DFT results

## the gas-phase dissociative electron attachment e⁻ + ZnCl(NMe2) → Zn(NMe2) + Cl⁻
CCSD(T)//ωB97X-D3(BJ) results
remark: not checked against measurements
reaction threshold energy from thermochemistry at 0 K: 1.15 eV

## process e⁻ + Si(NCO)2 → Si(NCO)⁻ + NCO (DEA, gas phase)
ωB97M-V//ωB97X-D3(BJ) results
remark: not checked against measurements
reaction threshold energy from thermochemistry at 0 K: 3.63 eV